## InGaAl4N6 in Cm, -3% biaxial strain parallel to (010)
GGA-PBE results
d_max from In to its first coordination shell: 2.129 angstrom
perpendicular strain ε_⊥ along the (010) normal: 2.254 %

## InS in C2/m, +1% biaxial strain parallel to (010)
PBE+D3(BJ) results
d_max from In to its first coordination shell: 2.795 angstrom
perpendicular strain ε_⊥ along the (010) normal: -0.644 %

## InGaAl2S5O in P1, -1.5% biaxial strain parallel to (001)
GGA-PBEsol results
d_max from In to its first coordination shell: 2.610 angstrom
perpendicular strain ε_⊥ along the (001) normal: 0.977 %

## monoclinic InGaO3 in C2/m, -0.8% biaxial strain in the (001) plane
GGA-PBEsol results
d_max from In to its first coordination shell: 2.232 angstrom
perpendicular strain ε_⊥ along the (001) normal: 0.586 %

## In4Te2SeS in Fmm2, under 4 GPa pressure
GGA-PBEsol results
d_max from In to its first coordination shell: 3.425 angstrom
change in cell volume: -11.78 %

## In3AuSn in Cm, -2% uniaxial deformation along [010]
GGA-PBE results
d_max from In to its first coordination shell: 3.215 angstrom
mean transverse normal strain: 0.892 %

## Na2In2S3 in C2/m, +0.8% biaxial strain parallel to (010)
GGA-PBE results
d_max from In to its first coordination shell: 2.778 angstrom
perpendicular strain ε_⊥ along the (010) normal: -0.414 %

## In2GaPSb2 in Imm2
GGA-PBE results
d_max from In to its first coordination shell: 2.867 angstrom